- second transition state in the aqueous oxidation of the Si-H bond of SiH2(CH3)-H (a cluster model of hydrogen-rich SiC or SiCO) by HO2⁻, 3 further explicit waters, etchant at 1 mol/L, multistep oxidation; at this point: H-O forms, Si-H breaks, O-O breaks and H transfer: B3LYP-D4/C-PCM distance between the central Si and the leaving H 1.628 angstrom, imaginary frequency magnitude 652 cm-1
- intermediate in the aqueous oxidation of the Si-H bond of Si-H on the dimer of a nine-atom cage cut from Si(100) and capped with H (a cluster model of silicon) by H2O2 with F⁻, 3 further explicit waters, etchant at 1 mol/L, its parts already together, multistep oxidation; at this point: adduct: B3LYP-D4/C-PCM distance between the central Si and the leaving H 1.496 angstrom, silicon–oxygen distance in the new bond 1.904 angstrom, entering group–reaction centre–leaving group bond angle 90 degrees
- transition state in the aqueous cleavage of the Si-H bond of SiH(CH3)2-H (a cluster model of hydrogen-rich SiC or SiCO) by HF2⁻, 3 further explicit waters, etchant at 1 mol/L, direct path with no adduct; at this point: Si-F forms, Si-H breaks and H transfer: B3LYP-D4/C-PCM distance between the central Si and the leaving H 1.923 angstrom, imaginary frequency magnitude 473 cm-1, interatomic distance r(Si-F) for the developing bond 1.777 angstrom, forming bond–leaving group bond angle 170 degrees
- the gas-phase abstraction SiH(N(CH3)2)3 + Cl → Si(N(CH3)2)3 + HCl: ωB97X-D3(BJ) distance between the Si and H atoms of the reacting bond in the first reactant 1.49 angstrom, first-reactant Mayer bond order for the Si–H bond that undergoes reaction 0.97, net charge on the Si atom in reactant 1 by Hirshfeld partitioning 0.41 e